DFT results

DFT-r2SCAN gives Fr2LuAgI3Br3 [#42] a mean clamped-ion dielectric constant of 3.714 and a n_avg (long-wavelength limit, mean over directions) of 1.927.
DFT-PBEsol gives MoPt2-type VPt2 [Immm] (+1% biaxial strain in the (001) plane) (remark: without LO-TO splitting) a highest phonon wavenumber at q = 0 (without LO–TO splitting) of 221 1/cm.